{"compound": "monoclinic cobalt monogermanide", "method": "r2SCAN", "work of adhesion W_ad on Zn(0001) (r2SCAN) [J m-2]": 1.70, "γ_int with Zn(0001) (r2SCAN) [J m-2]": 0.39, "wetting ratio with the zinc (0001) surface calculated using the r²SCAN meta-GGA": 2.178}
{"compound": "Ti6AlSn", "space_group": "P-6m2", "method": "r2SCAN", "work of adhesion W_ad on Zn(0001) (r2SCAN) [J m-2]": 2.37, "wetting ratio with the zinc (0001) surface calculated using the r²SCAN meta-GGA": 3.048}
{"compound": "MnAl3", "space_group": "I4/mmm", "method": "r2SCAN", "work of adhesion W_ad on Zn(0001) (r2SCAN) [J m-2]": 1.32}
{"compound": "WAlGe", "space_group": "P3212", "system": "partner: Zn(0001)", "method": "r2SCAN", "work of adhesion W_ad on Zn(0001) (r2SCAN) [J m-2]": 2.29}
{"compound": "C49 hafnium digermanide", "method": "r2SCAN", "work of adhesion W_ad on Zn(0001) (r2SCAN) [J m-2]": 1.02, "γ_int with Zn(0001) (r2SCAN) [J m-2]": 0.57, "wetting ratio with the zinc (0001) surface calculated using the r²SCAN meta-GGA": 1.314}